r2SCAN+U+rVV10 run on AuCrF₇ (P2₁, #4) finished: volume = 13.6 A^3/atom